PBE0 run on trigonal TiNiCl6 (space group P-31m) finished: largest single-site spin moment (m_max) = 1.609 μB
AM05 run on triclinic BiTl2FeO6 (space group P1), collinear up-up-down state finished: largest single-site spin moment (m_max) = 3.639 μB, energy difference E − E(ferromagnetic start) = -48.48 meV per Fe atom